DFT results

HSE run on C dangling bond (backed by three Si, a C adatom over a second-layer C) with added F near the interface of nitrided SiO2 on the polar faces of 4H-SiC, interface 1, 4H-SiC(0001) (Si face) against nitrided a-SiO2, site 0.4 Å into the SiO2 (remark: one site in one model; the site was built around H, so may be tight; a lower structure may be missing; not checked against measurements) finished: passivation reaction energy (negative if exothermic) exchanging atoms with F2 molecules (Fermi level at mid-gap of 4H-SiC) = -3.24 eV, passivation reaction energy (negative if exothermic) from HF, releasing 1/2 H2 (Fermi level at mid-gap of 4H-SiC) = -0.34 eV
r²SCAN run on F-decorated V_N near the interface between Al2O3 and GaN(0001), distance from interface 2 6.2 Å, within GaN, (000-1) N-face in contact with Al2O3 (remark: one site in one model; not checked against measurements) finished: passivation reaction energy (negative if exothermic) exchanging atoms with F2 molecules (Fermi level at mid-gap of GaN) = -4.26 eV, passivation reaction energy (negative if exothermic) from HF, releasing 1/2 H2 (Fermi level at mid-gap of GaN) = -1.44 eV
r²SCAN run on F-decorated O vacancy near the interface of amorphous Al2O3 on amorphous SiO2, 0.5 Å into the a-SiO2 from interface 1 (remark: one site in one model; includes a wider rearrangement of the stack; not checked against measurements) finished: passivation reaction energy (negative if exothermic) exchanging atoms with F2 molecules (Fermi level at mid-gap of amorphous Al2O3) = -5.00 eV, passivation reaction energy (negative if exothermic) from HF, releasing 1/2 H2 (Fermi level at mid-gap of amorphous Al2O3) = -2.18 eV
HISS run on Si dangling bond with three O back-bonds plus an added F atom near the interface between SiO2 and Si(111), 4.8 Å into the a-SiO2 from interface 2 (remark: one site in one model; the site was built around H, so may be tight; a lower structure may be missing; not checked against measurements) finished: passivation reaction energy (negative if exothermic) exchanging atoms with F2 molecules (Fermi level at mid-gap of Si) = -6.45 eV, passivation reaction energy (negative if exothermic) from HF, releasing 1/2 H2 (Fermi level at mid-gap of Si) = -3.41 eV
r²SCAN run on silicon dangling bond back-bonded to three N atoms with an F atom added, near the interface of Si3N4 on the polar faces of Al0.25Ga0.75N, N-face (000-1) Al0.25Ga0.75N/a-Si3N4 interface 2, 1.0 Å into the Si3N4 (remark: one site in one model; the site was built around H, so may be tight; a lower structure may be missing; not checked against measurements) finished: passivation reaction energy (negative if exothermic) exchanging atoms with F2 molecules (Fermi level at mid-gap of Al0.25Ga0.75N) = -4.81 eV, passivation reaction energy (negative if exothermic) from HF, releasing 1/2 H2 (Fermi level at mid-gap of Al0.25Ga0.75N) = -1.99 eV
r²SCAN run on Si₂N dangling-bond center near the Si(001)–Si3N4 interface after F addition, 0.4 Å into the a-Si3N4 from interface 1 (remark: one site in one model; the defect moves or rebonds away from this site; the site was built around H, so may be tight; a lower structure may be missing; its depth differs with its charge; not checked against measurements) finished: passivation reaction energy (negative if exothermic) exchanging atoms with F2 molecules (Fermi level at mid-gap of Si) = 0.16 eV, passivation reaction energy (negative if exothermic) from HF, releasing 1/2 H2 (Fermi level at mid-gap of Si) = 2.98 eV
r²SCAN run on an N dangling bond (backed by three Ga) with added F near the interface of Si3N4 on the polar faces of GaN, 1.1 Å into the GaN from interface 2, the N face, (000-1), of GaN against Si3N4 (remark: one site in one model; the site was built around H, so may be tight; a lower structure may be missing; the passivant doesn't stay bonded at the defect; the defect moves or rebonds away from this site; its depth differs with its charge; not checked against measurements) finished: passivation reaction energy (negative if exothermic) exchanging atoms with F2 molecules (Fermi level at mid-gap of GaN) = -2.51 eV, passivation reaction energy (negative if exothermic) from HF, releasing 1/2 H2 (Fermi level at mid-gap of GaN) = 0.30 eV
HISS run on V_As+F defect near the interface of a pseudomorphic In0.5Ga0.5As film on InP(001), d_int = 0.8 Å (in In0.5Ga0.5As, from interface #1) (remark: one site in one model; not checked against measurements) finished: passivation reaction energy (negative if exothermic) exchanging atoms with F2 molecules (Fermi level at mid-gap of In0.5Ga0.5As) = -4.23 eV, passivation reaction energy (negative if exothermic) from HF, releasing 1/2 H2 (Fermi level at mid-gap of In0.5Ga0.5As) = -1.19 eV
r²SCAN run on V_O + F near the interface of o-Hf0.5Zr0.5O2(100) on amorphous SiO2, 0.3 Å from interface 2, on the orthorhombic Hf0.5Zr0.5O2 side (remark: one site in one model; the defect moves or rebonds away from this site; includes a wider rearrangement of the stack; not checked against measurements) finished: passivation reaction energy (negative if exothermic) exchanging atoms with F2 molecules (Fermi level at mid-gap of orthorhombic Hf0.5Zr0.5O2) = -4.04 eV, passivation reaction energy (negative if exothermic) from HF, releasing 1/2 H2 (Fermi level at mid-gap of orthorhombic Hf0.5Zr0.5O2) = -1.22 eV
HISS run on an As dangling bond (backed by two Ga and one As) with added F near the interface of Al2O3 on As-terminated GaAs(001), 1.2 Å into the GaAs from interface 2, the lower As-terminated (001) face of GaAs against Al2O3 (remark: one site in one model; the site was built around H, so may be tight; a lower structure may be missing; the passivant doesn't stay bonded at the defect; the defect moves or rebonds away from this site; its depth differs with its charge; not checked against measurements) finished: passivation reaction energy (negative if exothermic) exchanging atoms with F2 molecules (Fermi level at mid-gap of GaAs) = -3.68 eV, passivation reaction energy (negative if exothermic) from HF, releasing 1/2 H2 (Fermi level at mid-gap of GaAs) = -0.64 eV
HSE run on V_O with 2 added F near the a-ZrO2/a-SiO2 interface, 1.2 Å into the a-ZrO2 from interface 1 (remark: one site in one model; the defect moves or rebonds away from this site; a lower structure may be missing; not checked against measurements) finished: passivation reaction energy (negative if exothermic) exchanging atoms with F2 molecules (Fermi level at mid-gap of amorphous ZrO2) = -6.50 eV, passivation reaction energy (negative if exothermic) from 2 HF, releasing H2 (Fermi level at mid-gap of amorphous ZrO2) = -0.69 eV